Simulation summary

## a-InGaO (In:Ga = 1:5), Ga atom (with a share of the trapped electrons; neighbours O at 1.87, 1.88 and 1.92 Å; nearest metal Ga at 2.41 Å; 2.88 Å from the defect) at interstitial H (charge -1; as a hydroxyl; nearest metals Ga at 2.6 Å, Ga at 2.7 Å, Ga at 2.8 Å, Ga at 2.9 Å and Ga at 3.0 Å)
r²SCAN results
remark: not checked against measurements; a learned potential made the glass; metals trap two of the electrons, and in HSE06 such forms are almost never as stable as charge +1; includes a lasting rearrangement of the glass; without the cell's charged background, about 0.2 eV higher per unit of positive charge; with the core hole its sign may differ
initial-state chemical shift of the Ga 1s binding energy from its mean in the defect-free film: -0.16 eV
initial-state Ga 1s core-level shift (CLS) from the same atom's binding energy in the pristine structure: 0.13 eV

## a-GaZnO (Ga:Zn = 5:1), Ga atom (bonded to 4 O; 3.79 Å from the defect) at interstitial H (charge -1; as H on metal; nearest metals Ga at 1.6 Å, Ga at 2.7 Å, Ga at 3.2 Å, Ga at 3.2 Å and Zn at 3.4 Å)
r²SCAN results
remark: not checked against measurements; a learned potential made the glass; usually not the lowest form at this charge; includes a lasting rearrangement of the glass; without the cell's charged background, about 0.2 eV higher per unit of positive charge; with the core hole its sign may differ
initial-state chemical shift of the Ga 1s binding energy from its mean in the defect-free film: 0.03 eV
initial-state Ga 1s core-level shift (CLS) from the same atom's binding energy in the pristine structure: -0.24 eV

## a-GaZnO (Ga:Zn = 2:1), Ga atom (neighbours O at 1.80, 1.86 and 1.92 Å; H at 1.65 Å; nearest metal Zn at 3.06 Å; 1.65 Å from the defect) at an O vacancy holding one H (charge +1; as H on metal; the missing O was bonded to 2 Ga and 1 Zn; nearest metals Zn at 1.9 Å, Ga at 2.0 Å, Ga at 2.5 Å, Ga at 3.1 Å and Ga at 3.2 Å)
r²SCAN results
remark: not checked against measurements; a learned potential made the glass; without the cell's charged background, about 0.2 eV higher per unit of positive charge; with the core hole its sign may differ
initial-state chemical shift of the Ga 1s binding energy from its mean in the defect-free film: 0.59 eV
initial-state Ga 1s core-level shift (CLS) from the same atom's binding energy in the pristine structure: 0.57 eV

## a-GaZnO (Ga:Zn = 1:2), Ga atom (bonded to 4 O; 3.59 Å from the defect) at an O vacancy holding two H (charge 0; as two H on metals; the missing O was bonded to 4 Zn; nearest metals Zn at 1.6 Å, Zn at 1.8 Å, Zn at 2.3 Å, Zn at 2.6 Å and Zn at 3.4 Å)
r²SCAN results
remark: not checked against measurements; a learned potential made the glass; with the core hole its sign may differ
initial-state chemical shift of the Ga 1s binding energy from its mean in the defect-free film: -0.06 eV
initial-state Ga 1s core-level shift (CLS) from the same atom's binding energy in the pristine structure: -0.07 eV

## a-GaZnO (Ga:Zn = 1:5), Ga atom (neighbours O at 1.81, 1.86, 1.91, 2.07 and 2.15 Å; nearest metal Ga at 2.79 Å; 2.67 Å from the defect) at interstitial H (charge +1; as a hydroxyl; nearest metals Zn at 2.5 Å, Zn at 2.5 Å, Ga at 2.7 Å, Zn at 2.9 Å and Zn at 3.3 Å)
r²SCAN results
remark: not checked against measurements; a learned potential made the glass; without the cell's charged background, about 0.2 eV higher per unit of positive charge; with the core hole its sign may differ
initial-state chemical shift of the Ga 1s binding energy from its mean in the defect-free film: 0.60 eV
initial-state Ga 1s core-level shift (CLS) from the same atom's binding energy in the pristine structure: 0.51 eV

## amorphous In-Ga oxide (In:Ga = 2:1), Ga atom (bonded to 5 O; 3.78 Å from the defect) at interstitial H (charge +1; as a hydroxyl; nearest metals Ga at 2.4 Å, In at 2.6 Å, Ga at 2.7 Å, In at 2.7 Å and Ga at 2.8 Å)
r²SCAN results
remark: not checked against measurements; a learned potential made the glass; without the cell's charged background, about 0.2 eV higher per unit of positive charge; with the core hole its sign may differ
initial-state chemical shift of the Ga 1s binding energy from its mean in the defect-free film: -0.17 eV
initial-state Ga 1s core-level shift (CLS) from the same atom's binding energy in the pristine structure: 0.01 eV

## amorphous 1:4:1 indium-gallium-zinc oxide, Ga atom (bonded to 4 O; 2.92 Å from the defect) at an O vacancy holding two H (charge 0; as two H on metals; the missing O was bonded to 3 Ga; nearest metals Ga at 2.1 Å, Ga at 2.3 Å, Ga at 2.9 Å, Zn at 3.0 Å and Ga at 3.2 Å)
r²SCAN results
remark: not checked against measurements; a learned potential made the glass; includes a lasting rearrangement of the glass; with the core hole its sign may differ
initial-state chemical shift of the Ga 1s binding energy from its mean in the defect-free film: 0.20 eV
initial-state Ga 1s core-level shift (CLS) from the same atom's binding energy in the pristine structure: 0.08 eV

## a-InGaO (In:Ga = 1:1), Ga atom (neighbours O at 1.81, 1.83, 1.84 and 1.89 Å; nearest metal In at 2.97 Å; 2.3 Å from the defect) at an O vacancy (charge +2; the missing O was bonded to 1 In and 2 Ga; nearest metals Ga at 2.2 Å, Ga at 2.3 Å, In at 2.5 Å, Ga at 2.8 Å and Ga at 3.6 Å)
r²SCAN results
remark: not checked against measurements; a learned potential made the glass; without the cell's charged background, about 0.2 eV higher per unit of positive charge; with the core hole its sign may differ
initial-state chemical shift of the Ga 1s binding energy from its mean in the defect-free film: 0.70 eV
initial-state Ga 1s core-level shift (CLS) from the same atom's binding energy in the pristine structure: 0.78 eV